- Ag6AuSn in No. 25: r2SCAN bare intraband plasma frequency ħω_p 6.35 eV, lowest principal unscreened plasma frequency 5.36 eV, localised surface plasmon Q factor (−ε1/ε2) for 633 nm light 1.6, solar-weighted absorptance of an optically thick sample 22 %, VLT (10 nm film) 32 %, width of the hyperbolic region 0.00 eV